Computed values

DFT (PBEsol) run on NiNbAs, (100)-oriented film, roughly 9 Å in thickness, outermost As sites occupied by Sb finished: density of states within about 0.2 eV of the Fermi energy = 0.690 states/eV per atom
r2SCAN+SOC run on AlCu₂Ta (space group P4mm, No. 99), (110) surface, slab thickness = 8.0 Å finished: density of states within about 0.2 eV of the Fermi energy = 0.545 states/eV per atom